DFT results

[PET-MAD-S 1.6 (machine-learned potential)] monoclinic S3Sb4SeTe2 (space group Cm), Sn substituting for Sb (next to 6 Te), 1-in-12 replacement (remark: doubtful: it includes the strain energy of another functional's geometry): substitution energy E_sub = -0.3 eV
[r2SCAN] monoclinic GeSi5 (space group P2), In substituting for Ge, 1-in-8 replacement (remark: doubtful): substitution energy E_sub = 1.3 eV